[r²SCAN + SOC] Nb3S5 (space group P1, no. 1), holes (remark: The undoped crystal's own electrons and holes change the coefficient by 10 μV/K or more up to 10²⁰ per cm³ at 300 K, up to 10²⁰ at 600 K and up to 10²¹ at 900 K, and the second set's often at heavier doping and lower temperature too. Those values hang on the overlap, and on giving electrons and holes the same relaxation time. r2SCAN can close a real gap. HSE06 gives these bands no gap): thermopower at 600 K for a doping level of 1e+18 cm⁻³ = 24 uV/K, thermopower at 600 K for a doping level of 1e+19 cm⁻³ = 27 uV/K, thermopower at 600 K for a doping level of 1e+20 cm⁻³ = 56 uV/K, thermopower at 600 K for a doping level of 1e+21 cm⁻³ = 63 uV/K
[HSE06 + SOC] Sr4Al6O16S (space group I-43m, no. 217), electrons: thermopower at 600 K for a doping level of 1e+18 cm⁻³ = -494 uV/K, thermopower at 600 K for a doping level of 1e+19 cm⁻³ = -299 uV/K, thermopower at 600 K for a doping level of 1e+20 cm⁻³ = -124 uV/K
[HSE06 + SOC] VHfO4F (space group C2/m, no. 12), holes (remark: The holes are so heavy that they may hop rather than move in bands, which the calculation assumes): thermopower at 600 K for a doping level of 1e+18 cm⁻³ = 805 uV/K, thermopower at 600 K for a doping level of 1e+19 cm⁻³ = 607 uV/K, thermopower at 600 K for a doping level of 1e+20 cm⁻³ = 408 uV/K, thermopower at 600 K for a doping level of 1e+21 cm⁻³ = 204 uV/K
[r²SCAN + SOC] TaRuAs (space group F-43m), electrons (remark: The undoped crystal's own electrons and holes change the coefficient by 10 μV/K or more up to 10¹⁸ per cm³ at 900 K, and the second set's often at heavier doping and lower temperature too. Those values hang on the gap, and on giving electrons and holes the same relaxation time. r2SCAN usually makes a gap too narrow. HSE06 gives these bands a gap of 1.32 eV): thermopower at 600 K for a doping level of 1e+18 cm⁻³ = -559 uV/K, thermopower at 600 K for a doping level of 1e+19 cm⁻³ = -364 uV/K, thermopower at 600 K for a doping level of 1e+20 cm⁻³ = -185 uV/K, thermopower at 600 K for a doping level of 1e+21 cm⁻³ = -93 uV/K
[HSE06 + SOC] 4H-AlN, electrons: thermopower at 600 K for a doping level of 1e+18 cm⁻³ = -571 uV/K, thermopower at 600 K for a doping level of 1e+19 cm⁻³ = -374 uV/K, thermopower at 600 K for a doping level of 1e+20 cm⁻³ = -187 uV/K, thermopower at 600 K for a doping level of 1e+21 cm⁻³ = -64 uV/K
[r²SCAN + SOC] AlSiSe3 (space group P-31m, no. 162), electrons: thermopower at 600 K for a doping level of 1e+18 cm⁻³ = -392 uV/K, thermopower at 600 K for a doping level of 1e+19 cm⁻³ = -212 uV/K, thermopower at 600 K for a doping level of 1e+20 cm⁻³ = -139 uV/K, thermopower at 600 K for a doping level of 1e+21 cm⁻³ = -101 uV/K
[HSE06 + SOC] Bi2Ba5OTe (space group P4/mmm, no. 123), holes: thermopower at 600 K for a doping level of 1e+18 cm⁻³ = 360 uV/K, thermopower at 600 K for a doping level of 1e+19 cm⁻³ = 213 uV/K, thermopower at 600 K for a doping level of 1e+20 cm⁻³ = 60 uV/K
[HSE06 + SOC] GaNa5Ge2 (space group P2_1/m, no. 11), holes: thermopower at 600 K for a doping level of 1e+18 cm⁻³ = -59 uV/K, thermopower at 600 K for a doping level of 1e+19 cm⁻³ = 439 uV/K, thermopower at 600 K for a doping level of 1e+20 cm⁻³ = 285 uV/K, thermopower at 600 K for a doping level of 1e+21 cm⁻³ = 132 uV/K
[r²SCAN + SOC] SnCdAg2SeS3 (space group Cm, no. 8), holes (remark: The undoped crystal's own electrons and holes change the coefficient by 10 μV/K or more up to 10¹⁸ per cm³ at 600 K and up to 10¹⁹ at 900 K, and the second set's often at heavier doping and lower temperature too. Those values, of which some even have their sign reversed, hang on the gap, and on giving electrons and holes the same relaxation time. r2SCAN usually makes a gap too narrow. HSE06 gives these bands a gap of 1.14 eV): thermopower at 600 K for a doping level of 1e+18 cm⁻³ = 505 uV/K, thermopower at 600 K for a doping level of 1e+19 cm⁻³ = 470 uV/K, thermopower at 600 K for a doping level of 1e+20 cm⁻³ = 285 uV/K, thermopower at 600 K for a doping level of 1e+21 cm⁻³ = 137 uV/K
[HSE06 + SOC] hilgardite-1A (Ca2B5O9Cl·H2O), electrons: thermopower at 600 K for a doping level of 1e+18 cm⁻³ = -512 uV/K, thermopower at 600 K for a doping level of 1e+19 cm⁻³ = -316 uV/K, thermopower at 600 K for a doping level of 1e+20 cm⁻³ = -137 uV/K
[HSE06 + SOC] Ag2P2O5F2 (space group C2/c, no. 15), holes: thermopower at 600 K for a doping level of 1e+18 cm⁻³ = 787 uV/K, thermopower at 600 K for a doping level of 1e+19 cm⁻³ = 588 uV/K, thermopower at 600 K for a doping level of 1e+20 cm⁻³ = 390 uV/K, thermopower at 600 K for a doping level of 1e+21 cm⁻³ = 196 uV/K
[r²SCAN + SOC] Al7BN8 (space group Cm, no. 8), electrons: thermopower at 600 K for a doping level of 1e+18 cm⁻³ = -490 uV/K, thermopower at 600 K for a doping level of 1e+19 cm⁻³ = -295 uV/K, thermopower at 600 K for a doping level of 1e+20 cm⁻³ = -125 uV/K
[HSE06 + SOC] Mo2Sr5N7 (space group P-1, no. 2), holes (remark: The holes are so heavy that they may hop rather than move in bands, which the calculation assumes): thermopower at 600 K for a doping level of 1e+18 cm⁻³ = 697 uV/K, thermopower at 600 K for a doping level of 1e+19 cm⁻³ = 498 uV/K, thermopower at 600 K for a doping level of 1e+20 cm⁻³ = 298 uV/K, thermopower at 600 K for a doping level of 1e+21 cm⁻³ = 81 uV/K
[r²SCAN + SOC] Ca2Bi2Se5 (space group P-3m1), electrons (remark: The undoped crystal's own electrons and holes change the coefficient by 10 μV/K or more up to 10¹⁸ per cm³ at 600 K and up to 10¹⁹ at 900 K, and the second set's often at heavier doping and lower temperature too. Those values hang on the gap, and on giving electrons and holes the same relaxation time. r2SCAN usually makes a gap too narrow. HSE06 gives these bands a gap of 0.72 eV): thermopower at 600 K for a doping level of 1e+18 cm⁻³ = -438 uV/K, thermopower at 600 K for a doping level of 1e+19 cm⁻³ = -265 uV/K, thermopower at 600 K for a doping level of 1e+20 cm⁻³ = -123 uV/K
[r²SCAN + SOC] CaSr5O6 (space group C2/m, no. 12), electrons: thermopower at 600 K for a doping level of 1e+18 cm⁻³ = -610 uV/K, thermopower at 600 K for a doping level of 1e+19 cm⁻³ = -412 uV/K, thermopower at 600 K for a doping level of 1e+20 cm⁻³ = -220 uV/K, thermopower at 600 K for a doping level of 1e+21 cm⁻³ = -68 uV/K
[HSE06 + SOC] Ag3SO4F (space group P-43m, no. 215), electrons: thermopower at 600 K for a doping level of 1e+18 cm⁻³ = -479 uV/K, thermopower at 600 K for a doping level of 1e+19 cm⁻³ = -284 uV/K, thermopower at 600 K for a doping level of 1e+20 cm⁻³ = -113 uV/K
[HSE06 + SOC] Ge7Si25 (space group P1), electrons: thermopower at 600 K for a doping level of 1e+18 cm⁻³ = -596 uV/K, thermopower at 600 K for a doping level of 1e+19 cm⁻³ = -399 uV/K, thermopower at 600 K for a doping level of 1e+20 cm⁻³ = -207 uV/K, thermopower at 600 K for a doping level of 1e+21 cm⁻³ = -63 uV/K
[r²SCAN + SOC] PdK4P2S8 (space group P-1, no. 2), holes: thermopower at 600 K for a doping level of 1e+18 cm⁻³ = 757 uV/K, thermopower at 600 K for a doping level of 1e+19 cm⁻³ = 559 uV/K, thermopower at 600 K for a doping level of 1e+20 cm⁻³ = 361 uV/K, thermopower at 600 K for a doping level of 1e+21 cm⁻³ = 166 uV/K
[r²SCAN + SOC] Ta2MgN4 (space group Cmcm, no. 63), electrons (remark: The undoped crystal's own electrons and holes change the coefficient by 10 μV/K or more up to 10¹⁸ per cm³ at 900 K, and the second set's often at heavier doping and lower temperature too. Those values hang on the gap, and on giving electrons and holes the same relaxation time. r2SCAN usually makes a gap too narrow. HSE06 gives these bands a gap of 1.29 eV): thermopower at 600 K for a doping level of 1e+18 cm⁻³ = -573 uV/K, thermopower at 600 K for a doping level of 1e+19 cm⁻³ = -377 uV/K, thermopower at 600 K for a doping level of 1e+20 cm⁻³ = -189 uV/K, thermopower at 600 K for a doping level of 1e+21 cm⁻³ = -64 uV/K
[r²SCAN + SOC] Sn2Ba3O7 (space group Cmmm, no. 65), holes: thermopower at 600 K for a doping level of 1e+18 cm⁻³ = 793 uV/K, thermopower at 600 K for a doping level of 1e+19 cm⁻³ = 595 uV/K, thermopower at 600 K for a doping level of 1e+20 cm⁻³ = 399 uV/K, thermopower at 600 K for a doping level of 1e+21 cm⁻³ = 221 uV/K
[r²SCAN + SOC] Sn3BaTe4 (space group Cmmm, no. 65), electrons (remark: The undoped crystal's own electrons and holes change the coefficient by 10 μV/K or more up to 10¹⁸ per cm³ at 600 K and up to 10¹⁹ at 900 K, and the second set's often at heavier doping and lower temperature too. Those values hang on the gap, and on giving electrons and holes the same relaxation time. r2SCAN usually makes a gap too narrow. HSE06 gives these bands a gap of 0.41 eV): thermopower at 600 K for a doping level of 1e+18 cm⁻³ = -269 uV/K, thermopower at 600 K for a doping level of 1e+19 cm⁻³ = -230 uV/K, thermopower at 600 K for a doping level of 1e+20 cm⁻³ = -136 uV/K
[HSE06 + SOC] Ba2PCl (space group R-3m), electrons: thermopower at 600 K for a doping level of 1e+18 cm⁻³ = -598 uV/K, thermopower at 600 K for a doping level of 1e+19 cm⁻³ = -400 uV/K, thermopower at 600 K for a doping level of 1e+20 cm⁻³ = -210 uV/K, thermopower at 600 K for a doping level of 1e+21 cm⁻³ = -68 uV/K
[r²SCAN + SOC] ordered LaSe1.75S0.25 (space group P1, no. 1), electrons (remark: The undoped crystal's own electrons and holes change the coefficient by 10 μV/K or more up to 10¹⁹ per cm³ at 600 K and up to 10¹⁹ at 900 K, and the second set's often at heavier doping and lower temperature too. Those values, of which some even have their sign reversed, hang on the gap, and on giving electrons and holes the same relaxation time. r2SCAN usually makes a gap too narrow): thermopower at 600 K for a doping level of 1e+18 cm⁻³ = 71 uV/K, thermopower at 600 K for a doping level of 1e+19 cm⁻³ = -242 uV/K, thermopower at 600 K for a doping level of 1e+20 cm⁻³ = -110 uV/K
[r²SCAN + SOC] Ga4GeSb2Se (space group I-42m, no. 121), electrons (remark: The undoped crystal's own electrons and holes change the coefficient by 10 μV/K or more up to 10¹⁸ per cm³ at 600 K and up to 10¹⁹ at 900 K, and the second set's often at heavier doping and lower temperature too. Those values hang on the gap, and on giving electrons and holes the same relaxation time. r2SCAN usually makes a gap too narrow. HSE06 gives these bands a gap of 0.58 eV): thermopower at 600 K for a doping level of 1e+18 cm⁻³ = -245 uV/K, thermopower at 600 K for a doping level of 1e+19 cm⁻³ = -212 uV/K, thermopower at 600 K for a doping level of 1e+20 cm⁻³ = -88 uV/K
[HSE06 + SOC] ZnCdHg2S4 (space group I-42m, no. 121), electrons: thermopower at 600 K for a doping level of 1e+18 cm⁻³ = -327 uV/K, thermopower at 600 K for a doping level of 1e+19 cm⁻³ = -149 uV/K, thermopower at 600 K for a doping level of 1e+20 cm⁻³ = -47 uV/K
[HSE06 + SOC] Al10Si2O19 (space group Pm, no. 6), electrons: thermopower at 600 K for a doping level of 1e+18 cm⁻³ = -516 uV/K, thermopower at 600 K for a doping level of 1e+19 cm⁻³ = -319 uV/K, thermopower at 600 K for a doping level of 1e+20 cm⁻³ = -134 uV/K
[HSE06 + SOC] SrCF (space group C2/m, no. 12), electrons: thermopower at 600 K for a doping level of 1e+18 cm⁻³ = -654 uV/K, thermopower at 600 K for a doping level of 1e+19 cm⁻³ = -457 uV/K, thermopower at 600 K for a doping level of 1e+20 cm⁻³ = -264 uV/K, thermopower at 600 K for a doping level of 1e+21 cm⁻³ = -106 uV/K
[r²SCAN + SOC] SnNa3Si3O9F (space group C2/m, no. 12), holes (remark: The holes are so heavy that they may hop rather than move in bands, which the calculation assumes): thermopower at 600 K for a doping level of 1e+18 cm⁻³ = 750 uV/K, thermopower at 600 K for a doping level of 1e+19 cm⁻³ = 552 uV/K, thermopower at 600 K for a doping level of 1e+20 cm⁻³ = 353 uV/K, thermopower at 600 K for a doping level of 1e+21 cm⁻³ = 154 uV/K
[r²SCAN + SOC] HfAg2TeO6 (space group R3, no. 146), holes (remark: The undoped crystal's own electrons and holes change the coefficient by 10 μV/K or more up to 10¹⁹ per cm³ at 900 K, and the second set's often at heavier doping and lower temperature too. Those values, of which some even have their sign reversed, hang on the gap, and on giving electrons and holes the same relaxation time. r2SCAN usually makes a gap too narrow. HSE06 gives these bands a gap of 2.31 eV): thermopower at 600 K for a doping level of 1e+18 cm⁻³ = 832 uV/K, thermopower at 600 K for a doping level of 1e+19 cm⁻³ = 634 uV/K, thermopower at 600 K for a doping level of 1e+20 cm⁻³ = 435 uV/K, thermopower at 600 K for a doping level of 1e+21 cm⁻³ = 236 uV/K
[HSE06 + SOC] TiZr3Pb4O12 (space group I4mm, no. 107), holes: thermopower at 600 K for a doping level of 1e+18 cm⁻³ = 587 uV/K, thermopower at 600 K for a doping level of 1e+19 cm⁻³ = 389 uV/K, thermopower at 600 K for a doping level of 1e+20 cm⁻³ = 200 uV/K, thermopower at 600 K for a doping level of 1e+21 cm⁻³ = 65 uV/K
[r²SCAN + SOC] BaMo3O10 (space group P21/c), electrons: thermopower at 600 K for a doping level of 1e+18 cm⁻³ = -703 uV/K, thermopower at 600 K for a doping level of 1e+19 cm⁻³ = -505 uV/K, thermopower at 600 K for a doping level of 1e+20 cm⁻³ = -307 uV/K, thermopower at 600 K for a doping level of 1e+21 cm⁻³ = -108 uV/K
[r²SCAN + SOC] defect chalcopyrite Ga2MgSe4, holes: thermopower at 600 K for a doping level of 1e+18 cm⁻³ = 682 uV/K, thermopower at 600 K for a doping level of 1e+19 cm⁻³ = 484 uV/K, thermopower at 600 K for a doping level of 1e+20 cm⁻³ = 290 uV/K, thermopower at 600 K for a doping level of 1e+21 cm⁻³ = 125 uV/K